monoclinic HfZrO₄ (#7), pair made of an interstitial H atom and a Hf vacancy (Hᵢ–V_Hf), compositionally ordered alloy by HSE06 (remark: the host may rearrange around v_Hf–H_i(0)) -> transition level above valence band (0/-1) 1.63 eV, transition level below conduction band (0/-1) 3.95 eV